First-principles data

1. baddeleyite-type hafnium(IV) oxide, lutetium–yttrium defect pair (Lu_Hf–Y_Hf), charge 0, atom: Lu with 7 O at 2.13 to 2.32 Å, part of the defect: PBEsol ΔSCF on r2SCAN geometries (remark: such values missed their lab check, which had only other elements) ΔE_B(Lu 4d) relative to Lu_Hf (q = -1) 0.49 eV